Simulation summary

When the Mössbauer hyperfine parameters of 99Ru in tetragonal Ru4FeSr10O20 in #87 is calculated with r2SCAN, the ruthenium isomer shift referenced to metallic ruthenium is -0.19 mm/s, the signed quadrupole coupling constant (QCC) of Ru is 0.28 mm/s, the V_zz(Ru) is 3.59 ×10²¹ V/m² and the electric field gradient asymmetry η at the ruthenium nucleus is 0.65. When tetragonal Al3Ru in #136 is calculated with r2SCAN, the E above hull is 79 meV atom⁻¹, the atomisation energy per atom is 4.79 eV atom⁻¹ and the density ρ is 4.38 g/cc. When cubic PuCaRb2O6 in #225 is calculated with r²SCAN shifted to the HSE06 gap with spin–orbit coupling, the coefficient of direct absorption for 589 nm light is 0.00 per μm and the η_max of an ideal 0.5 μm thick solar cell (direct transitions only) is 17.9 %. When HfZrNb4 in F-43m is calculated with r2SCAN, the imaginary part of the interband dielectric function at 3 eV is 20 and the imaginary part of the interband dielectric function at 5 eV is 8.6. We ran r²SCAN+rVV10 on orthorhombic AmCuBaSe3 in #63 and found that its resistivity × MFP, worst axis is 321 ×10⁻¹⁶ Ω m² and its current spin polarisation P is 100 %. We ran r2SCAN on rhombohedral ZnRh4Hf2Sc in #166 and found that its DOS at the Fermi level is 0.59 per eV per atom. We ran HSE06 on triclinic La2SiO4CN2 in #2 and found that its calculated band gap is 5.20 eV. We ran r2SCAN on cubic SnRuFeHf in #216 and found that its closest Fe–Sn contact distance is 2.74 Å, its closest Hf–Fe contact distance is 2.74 Å and its closest Hf–Ru contact distance is 2.74 Å. When C14H22I2N2O4PtS2 in P-1 is calculated with r²SCAN+rVV10, the C45 is -1.8 GPa, the C46 is 3.2 GPa and the C56 is -3.2 GPa. When Bi14O16(SeO4)5 in C2 is calculated with HSE06, the calculated minimum direct band gap is 3.86 eV, the calculated band-gap energy (incl. SOC) is 3.44 eV and the calculated min. direct gap (incl. SOC) is 3.44 eV. When tetragonal RhNi2Sc in #123 is calculated with r2SCAN, the net spin moment is 0.28 μB/atom. When C14H26N4 in P-1 is calculated with r²SCAN+rVV10, the ΔH_f is -0.07 eV atom⁻¹. When hexagonal Pt8LaSrB2 in #191 is calculated with r2SCAN, the average net Bader charge per Sr atom is 1.45 e, the average net Bader charge per La atom is 1.75 e, the average net Bader charge per Pt atom is -0.48 e and the average net Bader charge per B atom is 0.31 e. When trigonal ZnCuLaAs2 in #156 is calculated with r2SCAN, the ab-plane effective electron mass is 0.44 m_e and the conduction-band effective mass along c is 0.26 m_e. We ran r²SCAN with spin–orbit coupling on monoclinic AgSb3S5 in #12 and found that its r2SCAN+SOC band gap is 0.34 eV. When tetragonal ordered Rb0.5Na0.5CuF3 in #123 is calculated with r2SCAN, the saturation magnetisation μ_0M_s is 0.18 T and the Fermi-level spin polarization is -100 %. We ran r2SCAN on YNi2Al9 in I41/amd and found that its C11 is 151 GPa, its C12 is 93.5 GPa, its C13 is 81.5 GPa, its C33 is 151 GPa, its C44 is 39.7 GPa and its C66 is 67.6 GPa. When cubic PtMg23Y6 in #225 is calculated with r2SCAN, the volume-specific absorption cross-section σ_abs/V of a small sphere in H₂O (400–700 nm) is 16 μm²/μm³ and the volume-specific absorption cross-section σ_abs/V of a small sphere in H₂O (700–1350 nm) is 3.6 μm²/μm³. We ran r²SCAN+rVV10 on rhombohedral antimony(III) iodide in #148 and found that its DOS effective mass m_d* of the conduction band is 3.8 m_e, its effective density of states in the conduction band at room temperature is 1.9e+20 per cm³, its energy of the next conduction band above the lowest one is 0.01 eV, its valence-band hole effective mass is 2.2 m_e, its m_dh* is 5.5 m_e and its valence-band effective DOS at room temperature is 3.3e+20 per cm³. When tetragonal MnRbI2Cl in #123 is calculated with r²SCAN+U+rVV10, the absolute local spin moment on Mn including SOC is 4.40 Bohr magnetons. We ran r2SCAN on tetragonal CuRh3Ca2Ge4 in #115 and found that its modulus of rigidity (G) is 24.6 GPa, its tensile modulus is 69.0 GPa, its Poisson's ratio ν is 0.40, its density ρ is 6.92 g/cc, its bulk modulus is 114 GPa and its universal anisotropy index A^U is 0.91. We ran r²SCAN+rVV10 on tetragonal MoCu2Se4 in #121 and found that its DOS effective mass m_d* of the conduction band is 2.1 m_e, its effective density of states in the conduction band at room temperature is 7.5e+19 per cm³, its energy of the next conduction band above the lowest one is 0.00 eV, its valence-band hole effective mass is 0.95 m_e, its m_dh* is 1.5 m_e and its valence-band effective DOS at room temperature is 4.7e+19 per cm³. When orthorhombic InRh2Mg3 in #65 is calculated with r2SCAN (remark: metallic, and in good metals electrons carry most of the heat), the B/G is 3.38, the longitudinal wave velocity is 4.52 km/s, the shear sound velocity is 2.08 km/s, the mean sound speed is 2.35 km/s, the Debye temperature θ_D is 272 K and the κ_L,min is 0.73 W/m·K. When ε-cobalt metal in #213 is calculated with r2SCAN, the ΔH_f is 0.05 eV atom⁻¹. As measured, Co (β, fcc, Fm-3m) has a formation enthalpy of 0.11 kcal/mol (298 K, relative to α hexagonal Co).